First-principles data

LaScCCl2 (space group P2_1/m, no. 11), neutral scandium monovacancy, Sc-rich limit
functional: r²SCAN
energy of formation: 6.0 eV

OsPt2Sb2As2Te2 (space group Pca2_1, no. 29), neutral antimony monovacancy, Sb-rich limit
functional: r²SCAN+rVV10
energy of formation: 3.5 eV

Ni4Sn3Sb9 (space group Cm, no. 8), neutral nickel monovacancy, Ni-rich limit
functional: r²SCAN
energy of formation: 1.7 eV

sulvanite-type copper vanadium telluride (space group P-43m, no. 215), neutral copper monovacancy, Cu-rich limit
functional: r²SCAN
energy of formation: 0.8 eV